1. VOF2·H2O (space group Pc, monoclinic): r²SCAN+rVV10 theoretical least direct gap 2.10 eV
2. V2ScRb3O8 (space group P-3m1, trigonal): HSE theoretical least direct gap 4.83 eV
3. cubic perovskite rubidium calcium hydride: GGA-PBE theoretical least direct gap 3.28 eV
4. hexagonal lithium strontium phosphate: HSE theoretical least direct gap 6.36 eV, density 3.45 g/cm³, energy above competing phases 26 meV/atom